First-principles data

interstitial O near the Ge(001)/GeO2 interface, 5.2 Å deep in the a-GeO2 layer measured from interface 1, with bonds to 1 Ge and 1 O when charged 0, and to 2 Ge when charged -2 by TASK (remark: one site in one model; one charge is only metastable; the defect moves or rebonds away from this site; its depth differs with its charge; the same calculation in HSE06 missed its lab check) => thermodynamic transition level ε(0/-2) relative to the Ge valence band maximum -0.08 eV